crystal & space group & method & net spin moment [Bohr magnetons per atom] \\
\hline
CrPO₅ & P4/n & HSE06 & 0.1 \\